DFT (PBEsol) gives an arsenic substitutional on sulfur (site 1 of 3) in hexagonal HgS (#186) (1/18 substitution) (remark: doubtful: the moment doesn't fit the electron count, so bands are partly filled on this k-mesh) a calculated E_LUMO − E_HOMO of 0.000 eV.
DFT (PBEsol) gives the (010) surface of monoclinic Cu2SnS3 (thickness t = 11.4 Å) an EA of 4.9 eV.